Calculated properties

Q: What does rSCAN give for Fe1 Ga2 Ta2 in P4/mbm, No. 127?
A: The calculated band gap is 0.00 eV.